Computed values

Compound & Symmetry & Case & Method & Result \\
\hline
Ba$_{2}$CaLaTe$_{4}$ & P2/m & - & HSE12s & electronic density of states near the Fermi level (within about 0.4 eV) 0.283 states/eV per atom; Hill shear modulus 22.24 GPa; aggregate Young's modulus Y (VRH) 56.11 GPa; Hill-averaged Poisson ratio 0.261; polycrystalline longitudinal elastic wave velocity v$_{l}$ 3.605 km/s; shear sound speed (polycrystalline) 2.049 km/s \\
ScPd$_{14}$Zn & P4/mmm & neutral Pd vacancy (V$_{\mathrm{Pd}}$) (site 3 of 5), periodic cell with 32 atoms & MS-PBEl & electronic density of states near the Fermi level (within about 0.4 eV) 1.109 states/eV per atom \\
Sr$_{8}$Pd$_{5}$Au & I$\bar{4}$ & - & r2SCAN & electronic density of states near the Fermi level (within about 0.4 eV) 0.465 states/eV per atom \\
Ti$_{3}$In & Pm$\bar{3}$m & - & MS-B86bl & electronic density of states near the Fermi level (within about 0.4 eV) 1.262 states/eV per atom \\
Pd$_{9}$NiSn$_{2}$ & P4/mmm & substitutional Pb impurity at the Sn site (Pb$_{\mathrm{Sn}}$), substituted fraction x = 1/4 & rev-vdW-DF2 & electronic density of states near the Fermi level (within about 0.4 eV) 1.072 states/eV per atom; spin polarization around the Fermi energy -3.37 % \\
Pt$_{7}$PdGe$_{3}$Si$_{5}$ & Pm & - & r2SCAN & electronic density of states near the Fermi level (within about 0.4 eV) 0.249 states/eV per atom \\
Ba$_{2}$Zn$_{3}$In$_{2}$ & C2/m & neutral Zn vacancy (V$_{\mathrm{Zn}}$) (6-fold site), periodic cell with 28 atoms & HSE06 & electronic density of states near the Fermi level (within about 0.4 eV) 0.599 states/eV per atom \\
TaAgPdCu & P4/nmm & - & LDA & electronic density of states near the Fermi level (within about 0.4 eV) 0.518 states/eV per atom \\
Sr$_{3}$RhN$_{3}$ & P6$_{3}$/m & substitutional In impurity at the Rh site (In$_{\mathrm{Rh}}$), substituted fraction x = 1/4 & r2SCAN & electronic density of states near the Fermi level (within about 0.4 eV) 0.570 states/eV per atom \\
Ti2RhC & R-3m & N substituting for C, 1 in 7 & r2SCAN & electronic density of states near the Fermi level (within about 0.4 eV) 0.613 states/eV per atom \\
PtAg$_{3}$ & Pm$\bar{3}$m & - & HISS & electronic density of states near the Fermi level (within about 0.4 eV) 0.214 states/eV per atom \\
YZr$_{3}$N$_{4}$ & Pm$\bar{3}$m & - & HSE06 & electronic density of states near the Fermi level (within about 0.4 eV) 0.240 states/eV per atom \\
ZrBi & P2$_{1}$3 & neutral Bi on the Zr site (Bi$_{\mathrm{Zr}}$), periodic cell with 32 atoms & HSE06 & electronic density of states near the Fermi level (within about 0.4 eV) 0.399 states/eV per atom \\
Ti$_{2}$Ru$_{3}$RhAl$_{2}$ & Pmm2 & - & r2SCAN-L & electronic density of states near the Fermi level (within about 0.4 eV) 0.358 states/eV per atom \\
ZrTiV$_{2}$Mo$_{4}$N$_{8}$ & C2/m & - & vdW-DF3-opt1 & electronic density of states near the Fermi level (within about 0.4 eV) 0.442 states/eV per atom \\
Ti$_{3}$GaC & Cmcm & - & r2SCAN & electronic density of states near the Fermi level (within about 0.4 eV) 0.614 states/eV per atom \\